First-principles data

Within PET-OMat-S+D3(BJ) (machine-learned potential), Cd2 Se1 Te2 Zn1 (space group P3m1, no. 156) (remark: without LO-TO splitting) is found to have a highest phonon wavenumber at q = 0 (without LO–TO splitting) of 211 cm-1.